Computed values

Q: What does r2SCAN+rVV10 shifted to the HSE06 gap give for Rb3KCdCl6 [R-3c]?
A: The refractive index for 589 nm light polarised normal to the c axis is 1.65 and the refractive index along the c axis at 589 nm is 1.66.